| Formula | Space group | Method | Result |
|---|---|---|---|
| trigonal Y2TeO6 | #150 | a calculation of effective masses (r²SCAN on HSE06's structure, without spin-orbit coupling) | avg. m_h* 7.44 m₀; electron density-of-states effective mass 0.80 m₀; effective electron mass m_n* in the direction of lowest mass 0.75 m₀; electron effective mass in the heaviest direction 1.01 m₀; energy separation to the next conduction band at the CBM 0.17 eV; hole density-of-states effective mass 7.77 m₀ |
| monoclinic Ga2GeO5 | #15 | r²SCAN, averaged at 300 K | avg. m_h* 2.80 m₀ |
| rhombohedral Cs2Sn2O3 | #166 | r²SCAN, averaged at 300 K | avg. m_h* 0.31 m₀ |
| rhombohedral NaYZnSe3 | #160 | r²SCAN+rVV10, averaged at 300 K | avg. m_h* 0.83 m₀ |
| scheelite-type YAsO4 | I41/a | r²SCAN, averaged at 300 K | avg. m_h* 3.74 m₀ |
| monoclinic LiSrInN2 | #10 | r²SCAN, averaged at 300 K | avg. m_h* 0.76 m₀ |
| trigonal Mg3Ga4S9 | #164 | r²SCAN+rVV10, averaged at 300 K | avg. m_h* 2.34 m₀ |
| trigonal Tl2TeO3 | #164 | r²SCAN, averaged at 300 K | avg. m_h* 2.29 m₀ |